IrMnLiO6 in C2 / DFT (r2SCAN) / E_form: -1.27 eV/atom
PaLi5O5 in C2/m / DFT (r2SCAN) / E_form: -2.63 eV/atom
InIBr2 in C2/m / r2SCAN+rVV10 / E_form: -0.88 eV/atom
GaWIr2 in P4/mmm / DFT (r2SCAN) / E_form: -0.40 eV/atom
Ti2ScBa3O8 in P-3m1 / r2SCAN+U / E_form: -3.30 eV/atom
CaCo2Ga2B in P4/mmm / DFT (r2SCAN) / E_form: -0.34 eV/atom
NH4FeCl4 in I41/a / r2SCAN+U+rVV10 / E_form: -0.84 eV/atom
Cu2ThGe2 in I4/mmm / DFT (r2SCAN) / E_form: -0.52 eV/atom